Formula  Symmetry  Case  Method  Result
Zr3GeO  Cmcm  (110) surface, 13.4 Å film  DFT (r2SCAN)  electronic density of states near the Fermi level (within about 0.2 eV) 0.604 states/eV per atom
ZrTiTe4  No. 12  sheet, layer count 2  DFT-LDA  electronic density of states near the Fermi level (within about 0.2 eV) 0.351 states/eV per atom
Ta8V  I4/mmm  (110) surface, 13.8 Å film  r2SCAN+SOC  electronic density of states near the Fermi level (within about 0.2 eV) 1.296 states/eV per atom
CoPtNiAl (11-20)  No. 160  8.1 Å thick layer  DFT (PBEsol)  electronic density of states near the Fermi level (within about 0.2 eV) 1.068 states/eV per atom; spin polarization near the Fermi level -61.96 %; highest spin magnetic moment among all atomic sites 1.574 μB
HfTiN2 (11-20)  No. 166  6.2 Å thick layer  DFT (PBEsol)  electronic density of states near the Fermi level (within about 0.2 eV) 0.503 states/eV per atom
Ni3CuAl2  No. 65  -  MS-B86bl  electronic density of states near the Fermi level (within about 0.2 eV) 0.436 states/eV per atom
Ca5Pt2 (001)  No. 15  3.7 Å thick layer  hybrid DFT (HSE06)  electronic density of states near the Fermi level (within about 0.2 eV) 0.353 states/eV per atom
Sc3Ru2Co  Cmmm  (010) surface, 19.9 Å film  hybrid DFT (HSE06)  electronic density of states near the Fermi level (within about 0.2 eV) 0.444 states/eV per atom